Simulation summary

GaAlB2As4 (space group Pm) / hybrid DFT (HSE06) / mean distance from As to its nearest neighbour 2.145 Å
K6B2AsP3 (space group P1) / DFT (r2SCAN) / mean distance from As to its nearest neighbour 1.873 Å
InGa2BAs2P2 (space group Cm) / DFT (r2SCAN) / mean distance from As to its nearest neighbour 2.174 Å / mean distance from P to its nearest neighbour 2.169 Å
AlInGaBAs4 (space group Pm) / DFT (r2SCAN) / mean distance from As to its nearest neighbour 2.225 Å
Ta4As5P3 (space group P1) / DFT (r2SCAN) / mean distance from As to its nearest neighbour 2.538 Å
Ba2SrIn2As4 (space group C2/m) / hybrid DFT (HSE06) / mean distance from As to its nearest neighbour 2.659 Å